DFT results

IrRhCu2 (space group P4mm)
functional: DFT (r2SCAN)
ρ(300 K): 15.5 μΩ cm